First-principles data

When trigonal BaScAu2Ga2 (space group P-3m1) is calculated with HSE06, the density of states within about 0.2 eV of the Fermi level is 0.404 states/eV per atom, the shear modulus (Hill average) is 31.63 GPa, the Young's modulus (Hill average) is 82.17 GPa, the elastic constant C11 is 149.4 GPa, the elastic constant C12 is 68.61 GPa and the elastic constant C13 is 23.37 GPa.

When tetragonal WPdSi2 (space group P4/mmm) is calculated with HSEsol, the density of states within about 0.2 eV of the Fermi level is 0.360 states/eV per atom and the mean Fermi velocity is 5.032 10⁵ m/s.

We ran LDA on orthorhombic MgLu3O (space group Pmmm) and found that its density of states within about 0.2 eV of the Fermi level is 0.779 states/eV per atom.

When tetragonal In3PTe2 (space group I4/mmm) is calculated with TM, the density of states within about 0.2 eV of the Fermi level is 0.275 states/eV per atom.

When cubic FeNbF6 (space group Fm-3m) (+1% biaxial strain in the (001) plane, other dimensions held) is calculated with PBEsol, the density of states within about 0.2 eV of the Fermi level is 0.625 states/eV per atom, the spin polarisation near the Fermi level is -100 %, the largest spin moment on one atom is 3.446 μB, the energy relative to the unstrained cell is 2.164 meV/atom and the mean in-plane stress, positive in tension is 1.983 GPa.

When trigonal PtAl3 (space group P-3m1) (on the lattice of CuAl3) is calculated with optB88-vdW, the density of states within about 0.2 eV of the Fermi level is 0.375 states/eV per atom and the mean Fermi velocity is 7.899 10⁵ m/s.

When hexagonal HfNiSn (space group P63/mmc) is calculated with HSE06, the density of states within about 0.2 eV of the Fermi level is 0.677 states/eV per atom.

When Ba2Sr3Pd (space group Immm) (-2.4% biaxial strain in the (001) plane) is calculated with AM05, the density of states within about 0.2 eV of the Fermi level is 0.942 states/eV per atom.